DFT results

Within DFT (r2SCAN), a B_Si center (site 5 of 5) in SiSn (space group Cm) (1 out of 15) is found to have a lattice constant a of 7.314 Å, a lattice constant b of 4.226 Å, a lattice constant c of 17.30 Å, a mean distance from the doped site to its 4 nearest neighbours of 2.321 Å and a change in volume per atom of -2.669 %.
CsRbPdBr3Cl3 (space group C2) was studied in PET-OMAD-S+D3(BJ) (machine-learned potential), where its volume equals 27.3 Å³ per atom.